Task: estimate the PBEsol on HSE06 geometries result for Al at the Zr position (Al<sub>Zr</sub>) in HZO (Pc) (polar orthorhombic phase, Hf and Zr in alternate (001) planes, charge 0, spin 1/2, about C1 symmetry, nucleus: Zr with 7 O at 2.03 to 2.31 Å, 4.79 Å from the atom with the most spin) (remark: a lower, rearranged state exists; the isotropic part lacks core polarization).
Answer: anisotropic component (A∥ − A<sub>iso</sub>)/2 of the ⁹¹Zr hyperfine tensor -0.99 MHz

Q: What does r2SCAN on HSE06 geometries give for Fe on Zr's site in monoclinic ZrO2 (P21/c) (charge +1, spin 5/2, about C1 symmetry, nucleus: Zr with 7 O at 2.04 to 2.29 Å, 3.15 Å from the atom with the most spin) (remark: hardly checked against measurements for such a metal; the isotropic part lacks core polarization; in a test radical the isotropic part was over 25% off the all-electron value)?
A: The anisotropic component (A∥ − A<sub>iso</sub>)/2 of the ⁹¹Zr hyperfine tensor is -0.53 MHz.